## H interstitial defect in a low-density amorphous InGaZnO₄ network (4.75 g cm⁻³)
r2SCAN results
remark: a learned potential made the glass; not checked against measurements; the RPA puts such levels lower in energy
σ[ε(+1/-1)] across samples (lowest-energy site for each q, only the hydride for q = -1): 0.11 eV
inter-sample standard deviation of the +1/-1 thermodynamic charge transition level, between the lowest-energy sites of each charge state: 0.16 eV

## amorphous SiO₂ with 4.1×10¹⁴ OH/cm², reaction [C4H9O3P]H* + Ru(EtCp)2 → [C4H9O3P]Ru(EtCp)* + EtCpH (Ru(EtCp)2 = bis(ethylcyclopentadienyl)ruthenium) at a full inhibitor layer of butylphosphonic acid (bound by BuPO3H2 + OH* → PC4H10O3* + H2O; 3.4 per nm²), cell footprint 1.45 nm², gas pressure set to 10 Pa
transition-state theory on HSE06-D3(BJ)//r2SCAN+rVV10 results
remark: not checked against measurements; an upper limit; assumes that the by-product leaves freely; from a constrained structure, not a true saddle; one patch of a glass that a learned potential made; the final products' energy is unknown; the slab has a lower form; with estimated vibrations
log10 of the net rate per site in s⁻¹ at 150 °C, ignoring competing reactions: -33.6
log10 of the net rate per site in s⁻¹ at 250 °C, ignoring competing reactions: -27.8
log10 of the net rate per site in s⁻¹ at 350 °C, ignoring competing reactions: -23.8